Simulation summary

Crystal	Space group	System	Theory	Remark	Result
disilicon dinitride oxide (Si₂N₂O)	Cmc2₁	diffusion of interstitial Be, path: the lowest for long-range travel along one line, charge +2	HSE	a rival form or path lies close; not checked against measurements	migration volume (positive if pressure raises the barrier) -19.5 Å³; slope of the migration barrier with tensile biaxial strain in the (001) plane 264 meV/%; slope of the migration barrier with tensile strain under uniaxial stress along [100] -18 meV/%
cuprous oxide (Cu₂O)	Pn-3m	diffusion of interstitial P, path: the lowest for long-range travel, charge +1	r²SCAN	a rival form or path lies close; not checked against measurements	migration volume (positive if pressure raises the barrier) -6.5 Å³; slope of the migration barrier with tensile biaxial strain in the (001) plane (minimum over orientations) -11 meV/%; slope of the migration barrier with tensile biaxial strain in the (001) plane (maximum over orientations) 41 meV/%; slope of the migration barrier with tensile strain under uniaxial stress along [110] (minimum over orientations) -23 meV/%; slope of the migration barrier with tensile strain under uniaxial stress along [110] (maximum over orientations) 27 meV/%
wurtzite zinc oxide	-	diffusion of interstitial S, path: the lowest for long-range travel, charge 0	r²SCAN	a rival form or path lies close; not checked against measurements	migration volume (positive if pressure raises the barrier) 0.2 Å³; slope of the migration barrier with tensile biaxial strain in the (001) plane -24 meV/%; slope of the migration barrier with tensile strain under uniaxial stress along [100] (minimum over orientations) -29 meV/%; slope of the migration barrier with tensile strain under uniaxial stress along [100] (maximum over orientations) 38 meV/%
zinc-blende cadmium telluride	F-43m	diffusion of interstitial O, path: the lowest for long-range travel, charge 0	GGA-PBEsol	a rival form or path lies close; not checked against measurements	migration volume (positive if pressure raises the barrier) -2.9 Å³; slope of the migration barrier with tensile biaxial strain in the (001) plane (minimum over orientations) -13 meV/%; slope of the migration barrier with tensile biaxial strain in the (001) plane (maximum over orientations) 41 meV/%; slope of the migration barrier with tensile strain under uniaxial stress along [110] (minimum over orientations) -7 meV/%; slope of the migration barrier with tensile strain under uniaxial stress along [110] (maximum over orientations) 27 meV/%
zinc-blende GaP	F-43m	Ag migration by the interstitial mechanism, path: the lowest for long-range travel, charge +1	r²SCAN	a rival form or path lies close; not checked against measurements	migration volume (positive if pressure raises the barrier) 3.2 Å³; slope of the migration barrier with tensile biaxial strain in the (001) plane -20 meV/%; slope of the migration barrier with tensile strain under uniaxial stress along [110] (minimum over orientations) -27 meV/%; slope of the migration barrier with tensile strain under uniaxial stress along [110] (maximum over orientations) 8 meV/%
rutile germanium dioxide	-	Sn–vacancy pair moving on the Ge sublattice, path: the lowest for long-range travel along one line, charge -4	HSE	a rival form or path lies close; not checked against measurements	migration volume (positive if pressure raises the barrier) 0.4 Å³; slope of the migration barrier with tensile biaxial strain in the (001) plane -6 meV/%; slope of the migration barrier with tensile strain under uniaxial stress along [100] (minimum over orientations) -119 meV/%; slope of the migration barrier with tensile strain under uniaxial stress along [100] (maximum over orientations) 115 meV/%
rock-salt zirconium nitride	Fm-3m	Ge–vacancy pair moving on the Zr sublattice, path: the lowest for long-range travel	r²SCAN	a rival form or path lies close; not checked against measurements	migration volume (positive if pressure raises the barrier) 7.0 Å³; slope of the migration barrier with tensile biaxial strain in the (001) plane (minimum over orientations) -215 meV/%; slope of the migration barrier with tensile biaxial strain in the (001) plane (maximum over orientations) -163 meV/%; slope of the migration barrier with tensile strain under uniaxial stress along [100] (minimum over orientations) -89 meV/%; slope of the migration barrier with tensile strain under uniaxial stress along [100] (maximum over orientations) -46 meV/%